Within PBEsol, Mn₂RuAuSb₂ [P4̄m2] is found to have a calculated density of 9.328 g/cm3, a ⟨d_NN⟩ of 2.620 Å, a length of lattice vector a of 4.295 Å, a c of 6.285 Å and a ⟨d⟩ from the Ru site to its 8 NNs of 2.605 Å.
Ru₂VO₆ [P4̄2₁m] was studied in r²SCAN, where its calculated density equals 6.362 g/cm3, its ⟨d_NN⟩ equals 1.921 Å, its length of lattice vector a equals 4.576 Å and its c equals 8.701 Å.